Within dielectric-dependent range-separated hybrid r²SCAN, Si on W's site in free-standing monolayer 2H-WS2 is found to have a favoured charge state q for EF in the middle of the gap of 0.00 e, a most positive stable charge state of 1 e and a minimum stable charge state of -2 e.